Crystal, Space group, System, Functional, Remark, Result
TiGaAl, P4/nmm, on the lattice of HfGaAl, LAK, -, electronic density of states near the Fermi level (within about 0.2 eV) 0.531 states/eV per atom
tetragonal Ti2TaPb, P4/mmm, -, PET-OMAD-S (machine-learned potential), without LO-TO splitting, highest phonon wavenumber at q = 0 (without LO–TO splitting) 226 cm-1
hexagonal YIr2Al3, P6/mmm, -, MACE-MPA-0 (machine-learned potential), -, Hill-averaged shear modulus GH 69.92 GPa; VRH Young's modulus 178.1 GPa; elastic stiffness constant C11 210.5 GPa; elastic stiffness constant C12 85.97 GPa; elastic stiffness constant C13 84.57 GPa; elastic stiffness constant C33 253.3 GPa
RhSn, P213, -, AM05, -, electronic density of states near the Fermi level (within about 0.2 eV) 0.294 states/eV per atom